With r²SCAN, we obtain for Hf_i in monoclinic hafnium dioxide (P2_1/c, #14) (lowest formation energy configuration for each q) (remark: the supercell may bias an open shell's anisotropy; not checked against measurements) a strain derivative of the defect formation energy, dE_f/dε, for biaxial tension in the (001) plane, q = +3, E_F at the VBM of -214 meV/% and a strain coefficient of the formation energy for uniaxial stress along [100], tension positive, charge state q = +3, E_F = VBM of -30 meV/%.